DFT results

1. Tl2MnSnTe4 (space group I-42m), -2% biaxial strain in the (001) plane: r²SCAN out-of-plane strain normal to (001) 1.088 %
2. L12 TiPd₃, biaxially strained by -3% in the (111) plane: DFT-LDA DOS near EF (about ±0.2 eV) 0.557 states/eV per atom, average vF 2.157 10⁵ m/s, energy relative to the unstrained structure 42.28 meV/atom, mean biaxial stress (tension positive) -16.99 GPa
3. Li₂Ti₇Nb₆O₃₀ (lithium titanium niobium oxide) (space group P3), under uniaxial strain of -3% in the [11̄00] direction: HSE calculated E_gap 4.04 eV
4. nickel(III) oxide (space group Cmcm): r²SCAN mass per unit volume 6.282 g/cm3, mean nearest-neighbour distance 1.885 Å, a-axis lattice constant 2.807 Å, lattice constant b 9.158 Å, lattice parameter c 6.803 Å, mean first-shell distance at the Ni site 2.066 Å [measured: Ni2O3 (phase not stated): density 4.83 g/cm³]